Computed values

TaCl5 on the CH3-modified TaSi2(10-12) slab (silicon termination, initial CH3 surface density 6.5 per nm²), supercell area of 1.53 nm² by rev-vdW-DF2 (remark: the surface itself rearranges) => net Bader charge on the adsorbate -0.32 e, work function change on adsorption 0.66 eV, highest harmonic wavenumber of the adsorbate 401 cm-1
WF6 adsorbate on non-crystalline Ta2O5 with an areal density of 4.7 OH groups per nm², 0.79 intact molecules per nm² by r²SCAN+rVV10 (remark: one small patch, and a learned potential made the glass; the surface is metastable, as it has a lower form) => net Bader charge on the adsorbate -0.27 e, vacuum level shift on adsorption 1.01 eV
SiH2Cl adsorbed on Si-terminated CoSi2(111) precovered with 3.4 ethylcyclopentadienyl (EtCp) per nm², supercell area of 1.49 nm² by rev-vdW-DF2 (remark: the layer has a lower arrangement that the search missed) => net Bader charge on the adsorbate -0.18 e, work function change on adsorption 0.37 eV, highest harmonic wavenumber of the adsorbate 2213 cm-1
CH3NC(CH2)NCH3 adsorbed on the Al/Cu-terminated (101) surface of θ-CuAl2 by rev-vdW-DF2 => net Bader charge on the adsorbate -1.58 e, work function change on adsorption (one adsorbate per 1.41 nm²) -0.33 eV, highest harmonic wavenumber of the adsorbate 3180 cm-1
adsorption of TaCl5 on fluorinated anatase TiO2(101) bearing 5.2 terminal and 5.2 bridging F per nm², 0.86 intact molecules per nm² by r²SCAN+rVV10 => net Bader charge on the adsorbate 0.02 e, vacuum level shift on adsorption 0.33 eV
Ir(acac)3 adsorbed on Ir(211) precovered with 5.5 CO per nm², 1.82 nm² cell, acac: acetylacetonate by rev-vdW-DF2 => net Bader charge on the adsorbate 0.33 e, work function change on adsorption -1.72 eV, highest harmonic wavenumber of the adsorbate 3116 cm-1
Al(CH3)2 adsorbed on the Al/Sc-terminated (111) surface of Al3Sc precovered with 2.5 Me-amd per nm², 2.03 nm² cell, Me-amd: N,N'-dimethylacetamidinate by rev-vdW-DF2 => net Bader charge on the adsorbate -0.28 e, work function change on adsorption 0.46 eV, highest harmonic wavenumber of the adsorbate 3031 cm-1
AlClI on Al/Cu-terminated η2-CuAl(001) (axis setting b < c < a) by rev-vdW-DF2 => net Bader charge on the adsorbate -0.71 e, work function change on adsorption (one adsorbate per 1.23 nm²) 0.22 eV, highest harmonic wavenumber of the adsorbate 377 cm-1
Ni(Me-amd)2 adsorbed on Al/Ni-terminated NiAl(110) precovered with 4.9 CN per nm², 1.64 nm² cell, Me-amd: N,N'-dimethylacetamidinate by rev-vdW-DF2 => net Bader charge on the adsorbate -1.29 e, work function change on adsorption -1.22 eV
adsorbed RhF6 on RhAl(110) (mixed Al/Rh termination, CH3 precoverage 5.9 nm⁻²), supercell area of 1.01 nm² by rev-vdW-DF2 (remark: a pose with a barely broken bond is lower; an adsorbed state may be short-lived; it may split as it lands) => net Bader charge on the adsorbate -2.54 e, work function change on adsorption 1.61 eV, highest harmonic wavenumber of the adsorbate 604 cm-1
HCO adsorbed on Rh(111) precovered with 1.9 (Cp) per nm², 1.57 nm² cell by rev-vdW-DF2 => net Bader charge on the adsorbate -0.48 e, work function change on adsorption 0.05 eV, highest harmonic wavenumber of the adsorbate 2828 cm-1
GaMe3 adsorbed on bare tetragonal SrTiO3(001), TiO2-ended, 0.83 intact molecules per nm² by r²SCAN+rVV10 (remark: the real surface's reconstruction is left out) => net Bader charge on the adsorbate 0.00 e, vacuum level shift on adsorption 0.04 eV